Computed values

zinc-blende GaP, Zn-on-Ga substitution complexed with a Zn-on-Ga substitution, charge -1, spin 1/2, about C2v symmetry, nucleus: P with 4 Ga at 2.35 to 2.37 Å, 3.84 Å from the atom with the most spin, mean of 4 alike; r2SCAN on HSE06 geometries (remark: probably depends on the cell's size; the isotropic part lacks core polarization); isotropic ³¹P hyperfine coupling constant 9.05 MHz; dipolar ³¹P hyperfine coupling T (A∥ = A_iso + 2T) 7.44 MHz
zinc-blende InP [F-43m], Cd on In's site next to Cd on In's site, charge -1, spin 1/2, about C2v symmetry, nucleus: P with 3 In at 2.54 to 2.55 Å and 1 Cd at 2.58 Å, 4.14 Å from the atom with the most spin, mean of 2 alike; DD-PBE0 on HSE06 geometries (remark: probably depends on the cell's size; the isotropic part lacks core polarization); isotropic ³¹P hyperfine coupling constant 40.3 MHz; dipolar ³¹P hyperfine coupling T (A∥ = A_iso + 2T) 34.0 MHz